At the r²SCAN level, Nb3Pd7Te2 (Immm, orthorhombic) shows a magnetic moment of 0.0 Bohr magnetons per atom. According to r²SCAN, NaNb12O33Ta (Amm2, orthorhombic) has an E_form of -2.9 eV per atom. According to derived from HSE06, and from the study of doping limits (r²SCAN, against HSE06's band edges), La3Cu3Sb4 (I-43d) has a separation of the n-type and p-type Fermi-level pinning energies of 1.03 eV. At the r²SCAN+rVV10 level, the (0001) surface of Hf3N16Na3W8 (P-3m1, trigonal) shows an E_vac − EF of 2.1 eV. At the r²SCAN level, K2O6PaTa (Fm-3m, cubic) shows a density of 6.69 g/cc, a ΔE vs. competing phases of 6 meV/atom and a crystal binding energy relative to isolated atoms of 6.45 eV per atom. According to r²SCAN+rVV10, CsNb3Sb5 (P6/mmm, hexagonal) has a mean surface energy of the equilibrium morphology of 0.49 J/m², a surface area fraction of the dominant form on the equilibrium crystal shape of 53 %, a flatness of the crystal's equilibrium form of 2.96, a particle elongation (Gibbs–Wulff construction) of 1, a sphericity of the Wulff shape of 0.77 and an energy of formation for a particle 5 nanometres in size of -0.231 eV per atom. According to r²SCAN, Mg4Rh7Ge6 (Im-3m) has a computed energy band gap of 0.0 eV. According to r²SCAN, the (010) surface of CuKS3Zr (Cmcm, orthorhombic) has a surface energy of 0.3 J/m². According to r²SCAN+rVV10, Ac4O5S (P-3m1, trigonal) has a density of 8.50 g/cc, a ΔE vs. competing phases of 4 meV/atom and a crystal binding energy relative to isolated atoms of 6.82 eV per atom. At the HSEsol level, BLaO3 (C2/c, monoclinic) shows a magnetic moment of 0.0 Bohr magnetons per atom. At the r²SCAN+rVV10 level, K2O3Os (Immm, orthorhombic) shows a computed energy band gap of 0.3 eV. According to HSE06, GaPSi6 (R3m, rhombohedral) has a computed smallest direct gap of 0.56 eV and a computed E_gap with SO coupling of 0.53 eV.